[r2SCAN] magnesium monoxide (MgO) in No. 225, substitutional Cu impurity at the Mg site, most stable geometry for each charge state (remark: not checked against measurements): relaxation volume (charge state -1, electron reservoir at the VBM) = 4.4 Å³, Ω_rel for q = -1 with E_F at the conduction-band minimum = -5.4 Å³, change in formation energy per unit tensile biaxial strain in the (001) plane for charge state -1 with the Fermi level at the valence band maximum = -63 meV/%, rate of change of formation energy with axial tensile strain, stress applied along [110] only, charge -1, electron chemical potential at the valence band maximum = -30 meV/%
[collision-limit rate theory on PW6B95-D3(BJ)//ωB97X-D3(BJ)] gas-phase ligand exchange Ti(N(CH3)2)4 + AlH(CH3)2 → TiH(N(CH3)2)3 + Al(N(CH3)2)(CH3)2 (remark: not checked against measurements; no saddle was found, and the real rate may be far lower): common logarithm of an upper bound on the second-order rate coefficient in cm³ molecule⁻¹ s⁻¹ at 100 °C in the infinite-pressure limit = -10.0, common logarithm of an upper bound on the second-order rate coefficient in cm³ molecule⁻¹ s⁻¹ at 200 °C in the infinite-pressure limit = -9.9, common logarithm of an upper bound on the second-order rate coefficient in cm³ molecule⁻¹ s⁻¹ at 300 °C in the infinite-pressure limit = -9.8, common logarithm of an upper bound on the second-order rate coefficient in cm³ molecule⁻¹ s⁻¹ at 400 °C in the infinite-pressure limit = -9.7
[PBE0-D3(BJ)//ωB97X-D3(BJ)] gas-phase electron collision with CF3CH=CF2 that yields a singly charged atomic fluorine cation, neutral CF2CHCF2 and 2 free electrons, parent molecule: 1,1,3,3,3-pentafluoropropene: thermochemical onset at 0 K = 22.22 eV
[HSE06] diamond cubic elemental silicon in No. 227, C-vacancy complex, charge -1, spin 1/2, about Cs symmetry, nucleus: Si with 3 Si at 2.33 to 2.34 Å, with the most spin: net spin within the atom's Voronoi cell = 0.546 electrons, s-projected spin magnetization within the atom's PAW sphere = 0.036 electrons, p-projected spin magnetization within the atom's PAW sphere = 0.180 electrons, d-orbital spin population in the atom's PAW sphere = -0.002 electrons
[PBE0-D3(BJ)//ωB97X-D3(BJ)] gaseous SnOI2, name: diiodooxotin (remark: not checked against measurements): first vertical ionization energy = 9.30 eV, ionization energy (adiabatic) = 8.93 eV, electron affinity E(optimized neutral) − E(optimized anion) = 3.03 eV
[r2SCAN on HSE06 geometries] hafnium zirconate (HfZrO4) in No. 7, substitutional Ga impurity at the Hf site, polar orthorhombic phase, Hf and Zr in alternate (001) planes, charge 0, spin 1/2, about C1 symmetry, nucleus: O with 1 Hf at 2.03 Å, 1 Ga at 2.05 Å and 1 Zr at 2.15 Å, 2.55 Å from the atom with the most spin (remark: a lower, rearranged state exists): ¹⁷O quadrupole coupling constant = -1.97 MHz, net spin within the atom's Voronoi cell = 0.107 electrons
[PBEsol on HSE06 geometries] wurtzite gallium mononitride in No. 186, substitutional Si impurity at the N site, charge 0, spin 1/2, about C1 symmetry, nucleus: Ga with 4 N at 1.93 to 1.95 Å, 4.94 Å from the atom with the most spin (remark: the isotropic part lacks core polarization): ⁶⁹Ga isotropic hyperfine coupling = 29.3 MHz, b(⁶⁹Ga) (axial hf term, A∥ = a + 2b) = 3.17 MHz
[transition-state theory on r2SCAN+rVV10] pristine Cu(110), aniline adsorbed, 10 Pa gas pressure, 1.08 nm² cell: log10 θ_mol,eq (fractional, non-reactive) at 250 °C = 0.0